Computed values

LDA run on Sc3IrRh2Sn3 (10-10) surface [P-62m, hexagonal], 19.2 Å film finished: density of states within about 0.2 eV of the Fermi level = 0.704 states/eV per atom
LDA run on BaIrRh2In4 [R-3m] finished: density of states within about 0.2 eV of the Fermi level = 0.533 states/eV per atom
HISS+SOC run on SrPdAuAs2, (100) film, about 9 Å thick (on the ordered crystal's own axes), with Cu for the outermost Au finished: density of states within about 0.2 eV of the Fermi level = 0.283 states/eV per atom
r²SCAN run on LaIr2SnSb (100) surface [P4/nmm, tetragonal], 6.6 Å film finished: density of states within about 0.2 eV of the Fermi level = 0.717 states/eV per atom